First-principles data

Calculations on a Fe–S defect pair (Fe<sub>Ga</sub>–S<sub>N</sub>) in wurtzite GaN (charge 0, spin 2, about Cs symmetry, nucleus: Ga with 4 N at 1.91 to 1.97 Å, 3.23 Å from the atom with the most spin, mean of 2 alike) with DD-PBE0 on HSE06 geometries yield a quadrupole coupling eQVzz/h of ⁶⁹Ga of -10.4 MHz and a net spin on the atom (in its Voronoi cell) of 0.008 electrons.
Calculations on C on O's site in beta-Ga2O3 (space group C2/m) (charge -1, spin 1/2, on the O site with 3 Ga at a mean 1.87 Å, about Cs symmetry, nucleus: Ga with 4 O at 1.84 to 1.85 Å, 3.36 Å from the atom with the most spin, mean of 2 alike) with r2SCAN on HSE06 geometries (remark: the sign means little, as η is near 1) yield a quadrupole coupling eQVzz/h of ⁶⁹Ga of -12.1 MHz.